{"formula": "La2AgN", "sg": "Cmcm", "case": "(011) surface", "xc": "r2SCAN meta-GGA", "work function [eV]": 2.82}
{"formula": "Pt2Al", "sg": "Pnma", "case": "(210) slab", "xc": "r2SCAN meta-GGA", "work function [eV]": 5.06}
{"formula": "Ta2V2C3", "sg": "C2/m", "case": "(001) slab", "xc": "r2SCAN meta-GGA", "work function [eV]": 3.77}
{"formula": "ScRhAl5", "sg": "P4/mmm", "case": "(112) slab", "xc": "r2SCAN meta-GGA", "work function [eV]": 4.49}
{"formula": "La6BiS4", "sg": "Cmcm", "case": "(001) slab", "xc": "r2SCAN+rVV10", "work function [eV]": 2.91}
{"formula": "Ti5VRh6", "sg": "Immm", "case": "(001) surface", "xc": "r2SCAN meta-GGA", "work function [eV]": 4.36}
{"formula": "Ca3YPt4", "sg": "I4/mmm", "case": "(104) slab", "xc": "r2SCAN meta-GGA", "work function [eV]": 2.90}
{"formula": "SrPtSi2", "sg": "Cmcm", "case": "(100) surface", "xc": "r2SCAN+rVV10", "work function [eV]": 3.89}
{"formula": "BiInO2", "sg": "P6_3/mmc", "case": "(10-10) slab", "xc": "r2SCAN meta-GGA", "work function [eV]": 3.82}
{"formula": "Nb2B3", "sg": "Cmcm", "case": "(151) surface", "xc": "r2SCAN meta-GGA", "work function [eV]": 3.93}
{"formula": "ScTi2N2", "sg": "C2/m", "case": "(001) slab", "xc": "r2SCAN meta-GGA", "work function [eV]": 3.04}
{"formula": "Ta3GeN", "sg": "Cmcm", "case": "(130) slab", "xc": "r2SCAN meta-GGA", "work function [eV]": 3.97}